crystal  space group  case  functional  result
NiSi  C2/m  -  GGA-PBEsol  density of states within about 0.2 eV of the Fermi energy 0.402 states/eV per atom; ⟨v_F⟩ 7.723 10⁵ m/s
HfCo2Au  P4/mmm  -  GGA-PBEsol  density of states within about 0.2 eV of the Fermi energy 0.565 states/eV per atom; ⟨v_F⟩ 2.530 10⁵ m/s; spin polarization near the Fermi level -82.80 %; Hill-averaged shear modulus G_H 112.0 GPa; modulus of elasticity (Hill average) 284.9 GPa; elastic constant C11 336.7 GPa
ZrIrZnIn  F-43m  -  r2SCAN meta-GGA  density of states within about 0.2 eV of the Fermi energy 0.183 states/eV per atom; ⟨v_F⟩ 2.718 10⁵ m/s
LaPtTe  P-6m2  -  AM05+SOC  density of states within about 0.2 eV of the Fermi energy 0.720 states/eV per atom; ⟨v_F⟩ 3.649 10⁵ m/s
CdY2Ag  Fm-3m  -  HSE12s  density of states within about 0.2 eV of the Fermi energy 0.661 states/eV per atom; ⟨v_F⟩ 5.263 10⁵ m/s
NbRuIrCo  Pmmm  under an applied pressure of 3 GPa  MGGAC  density of states within about 0.2 eV of the Fermi energy 0.707 states/eV per atom; ⟨v_F⟩ 4.499 10⁵ m/s
InGa3N3As  Cm  ε_biax = +1% in the (010) plane  GGA-PBEsol  density of states within about 0.2 eV of the Fermi energy 0.079 states/eV per atom; strain-induced change in total energy 2.283 meV/atom; average in-plane stress (tensile positive) 2.431 GPa
Ba  Im-3m  ε_biax = +3% in the (001) plane  r2SCAN+D3(BJ)-ATM  density of states within about 0.2 eV of the Fermi energy 1.271 states/eV per atom; ⟨v_F⟩ 3.828 10⁵ m/s; direction-averaged Drude plasma frequency 2.835 eV; in-plane Drude plasma frequency 2.871 eV; Drude plasma energy ħω_p along the c axis 2.763 eV; mean ρ_0 × λ over crystal directions 26.23 10⁻¹⁶ Ω m²
alpha-TiPd  -  [001], [100] shear strain component = +1.12%  r2SCAN+SOC  density of states within about 0.2 eV of the Fermi energy 1.044 states/eV per atom; ⟨v_F⟩ 3.216 10⁵ m/s; strain-induced change in total energy 0.193 meV/atom; shearing stress (τ) 0.391 GPa
RhPdCuAl  F-43m  under an applied pressure of 6 GPa  r2SCAN meta-GGA  density of states within about 0.2 eV of the Fermi energy 0.253 states/eV per atom; ⟨v_F⟩ 6.822 10⁵ m/s
Nb3Ru  Fm-3m  -  HSE06 hybrid DFT  density of states within about 0.2 eV of the Fermi energy 0.448 states/eV per atom; ⟨v_F⟩ 6.632 10⁵ m/s
ScRhNiGa  F-43m  -  mBEEF  density of states within about 0.2 eV of the Fermi energy 0.733 states/eV per atom; ⟨v_F⟩ 3.877 10⁵ m/s